Formula, Symmetry, System, Method, "Near-Fermi-level density of states (DOS, window half-width ≈ 0.2 eV) [states/eV per atom]", E_strained − E_unstrained [meV/atom], "Average in-plane normal stress (+ tensile, − compressive) [GPa]"
BaSrRu2O6, "Amm2, orthorhombic", "+2.4% biaxial strain in (001), no Poisson relaxation", DFT-PBEsol, 0.646, 17.70, 9.472